First-principles data

Task: estimate the DFT (r2SCAN) result for an O atom (bonded to 1 In and 3 Zn at 1.96 to 2.15 Å) in In-Zn-O in the amorphous phase (In:Zn at. ratio 1:2) (defect-free, melt-quenched sample 1) (remark: such values missed their lab check; a learned potential made the glass).
Answer: ¹⁷O NMR quadrupolar coupling parameter C_Q -1.33 MHz and η_Q 0.20

Task: estimate the ωB97M-V//r²SCAN+rVV10 result for the reaction [C4H9O3P]H* + Hf(NMe2)4 → [C4H9O3P]Hf(NMe2)3* + HNMe2 (Hf(NMe2)4 = tetrakis(dimethylamido)hafnium) at a full inhibitor layer of butylphosphonic acid (bound by BuPO3H2 + OH* → PC4H10O3* + H2O; 0.7 per nm²) on methyl-terminated amorphous SiO₂ with residual OH (2.8 Si-CH₃ and 1.4 OH per nm²), a model of SiOCH (A = 1.45 nm² per cell) (remark: not checked against measurements; from a constrained structure, not a true saddle; one patch of a glass that a learned potential made; the slab may have a lower form).
Answer: ΔE‡ relative to the separated reactants -1.03 eV

Task: estimate the DFT-PBEsol result for the Si vacancy on the Si-terminated C49-HfSi₂(021) surface (bulk-terminated surface) (remark: not checked against measurements; another, rearranged cut of this plane is lower; this ideal face wouldn't be stable in equilibrium).
Answer: E_f^eff at 300 °C (relative to stoichiometric bulk) 0.58 eV

Task: estimate the LAK on r²SCAN geometries result for an O atom (bonded to 3 In and 1 Ga at 2.05 to 2.30 Å) in amorphous In-Ga-Zn-O (In:Ga:Zn = 4:1:1) (defect-free, melt-quenched sample 4) (remark: such values missed their lab check; a learned potential made the glass).
Answer: ¹⁷O NMR quadrupolar coupling parameter C_Q 2.20 MHz

Q: What does r²SCAN ΔSCF on HSE06 geometries give for a Si atom (bonded to 4 O at 1.61 to 1.62 Å; 5.6 Å into the amorphous SiO2 from the interface) in a stack of (112̄0) 4H-SiC with a nitrided SiO₂ dielectric (remark: atoms' shifts narrowly missed their lab check; one small model of the interface; the frozen core made Si's shifts 12% too large in test molecules; includes this model's interface dipole)?
A: The Si 2p BE shift (reference: mean peak position inside the 4H-SiC) is 2.76 eV.

Task: estimate the harmonic transition-state theory on RPBE//rev-vdW-DF2 result for the reaction NH2NH* → NHNH* + H* on Mo(111).
Answer: log10 k_fwd (s⁻¹) at 200 °C 5.8, log10 k_fwd (s⁻¹) at 300 °C 7.0, log10 k_fwd (s⁻¹) at 400 °C 8.0 and log10 k_b (s⁻¹ per site, unit coverages) at 300 °C 4.1

Task: estimate the r²SCAN+rVV10 result for ZrO₂ in the polar orthorhombic phase (space group Pca2_1, No. 29) with uncompensated V_O on 6.25% of O sites (Zr₃₂O₆₀ cell, zero applied stress, homogeneous P reversal with polar → spacer and spacer → polar layer transformation) (remark: not checked against measurements; an electronic state is unsure; a structure wasn't relaxed in its final electronic state; a structure has almost no gap, so the k-mesh may be too coarse).
Answer: end-point energy difference of the switching path (final minus initial) at fixed dopant arrangement 32.6 meV per formula unit

Q: What does harmonic transition-state theory on r²SCAN+rVV10//rev-vdW-DF2 give for dissociation of adsorbed RuF₅ into RuF₄* and F* on Al-terminated RuAl(100) (remark: the same calculation in rev-vdW-DF2 missed its lab check on barriers; it probably has a faster way to split)?
A: The log10 k_fwd (s⁻¹) at 200 °C is 6.1, the log10 k_fwd (s⁻¹) at 300 °C is 7.4, the log10 k_fwd (s⁻¹) at 400 °C is 8.3, the log10 k_b (s⁻¹ per site, unit coverages) at 300 °C is -8.9 and the reactive sticking coefficient at 300 °C (log10) is 0.0.

Task: estimate the DFT (r2SCAN) result for a Ga atom (bonded to 5 O at 1.83 to 1.98 Å) in amorphous Ga₂O₃ (a-Ga₂O₃) (defect-free, melt-quenched sample 1) (remark: such values missed their lab check; a learned potential made the glass; the sign means little, as η is near 1).
Answer: ⁷¹Ga NMR quadrupolar coupling parameter C_Q -16.9 MHz and η_Q 0.98

Task: estimate the DFT-PBEsol result for Ni₂LaGe₂ (I4/mmm) (r2SCAN-optimized geometry).
Answer: product of bulk resistivity and electron mean free path for current along a, with constant mean free path 12.1 ×10⁻¹⁶ Ω m², ρλ along the c axis at constant λ 9.48 ×10⁻¹⁶ Ω m² and resistivity × mean free path (constant MFP, based on direction-averaged conductivity) 11.1 ×10⁻¹⁶ Ω m²

Task: estimate the r²SCAN+rVV10 result for the reaction Si-O + NH3 → Si-NH2 + H-O of one molecule with one Si-O bond in borophosphosilicate glass with three B and two P to 14 Si (modelled as Si28B6P4O75) (at one 1.61 Å bond picked as typical, with the attacked Si bonded to 4 O, and the leaving O to 2 Si at an angle of 139° to the bond) (remark: barely checked against measurements; the glass is a bond-switching model; probably about 0.2 eV too low, to judge by coupled cluster on molecules; a higher saddle may lie on the way).
Answer: reaction barrier measured from the free molecule and the empty glass 1.54 eV and ΔE‡ relative to the molecule's lowest minimum beside the bond 2.04 eV

Q: What does HSE06 ΔSCF on r²SCAN+rVV10 geometries give for a Br atom (in Br2Hf; bonded to Hf, and to Hf of the surface; accepting an H bond from O) of the adsorbed product of the step O-H* + O-HfBr3* → (O)2HfBr2* + HBr (earlier: HfBr4 binds at O-H and loses Br as HBr) on (1̄11)-oriented monoclinic HfO₂ after surface hydroxylation (2.3 × 10¹⁴ terminal and 2.3 × 10¹⁴ bridging OH groups/cm²) (θ = 0.76 nm⁻²) (remark: not checked against measurements; the product may have lower forms)?
A: The ΔBE(Br 3d5/2) vs. Br bonded to Hf in HfBr₄(g) is -2.42 eV.